r²SCAN gives largely disordered LaTa on amorphous ZrO2 with 4.5 O/nm² between them (remark: a learned potential made the glass; this method failed its lab check) an effective work function of 3.584 eV.
r²SCAN gives the interface between crystalline TaVN2 and a-Al2O3, interfacial oxygen 4.5 nm⁻² (remark: a learned potential made the glass; this method failed its lab check) an effective work function of 5.187 eV.